{"formula": "In2Al3GaAs4Sb2", "sg": "P1", "xc": "TASK", "hole conductivity effective mass (directional harmonic mean) [m_0]": 0.203}